Calculated properties

Crystal	Space group	Case	Theory	Remark	Result
stannic selenite (Sn(SeO3)2)	Pa-3, No. 205	-	r²SCAN	with most of the surface rearranged	average surface energy of the equilibrium crystal shape 0.52 J/m²; Wulff area fraction of the main facet family 97 %; equilibrium morphology flatness 1; crystal elongation from the Wulff construction 1; sphericity Ψ of the equilibrium particle shape 0.82; 5 nm particle formation energy -1.068 eV atom⁻¹
CsCl-type ruthenium monosilicide	-	(1 1 0) facet, slab: large	RPBE	-	energy of carbon adsorption with the revised Perdew–Burke–Ernzerhof (RPBE) functional 2.78 eV; energy of oxygen adsorption with the revised Perdew–Burke–Ernzerhof (RPBE) functional 0.14 eV; ΔE_C* − ΔE_O* (RPBE) 2.65 eV
Li7BaCo10Al12	Amm2, No. 38	-	r²SCAN	-	total magnetic moment per atom 0.00 Bohr magnetons per atom
In2Cr3O12	P21/c, No. 14	interstitial Ag atom (Ag_i)	r²SCAN	-	Ag binding energy (one added atom) -0.63 eV; excess volume of the cell with one added Ag atom over the pristine cell 1.5 Å3; ΔM_tot of the cell on adding one Ag atom 1 μB